Compound, Space group, Functional, ΔEf [eV/atom]
copper aluminum arsenide (Cu3AlAs2), P31m, r2SCAN+rVV10, -0.12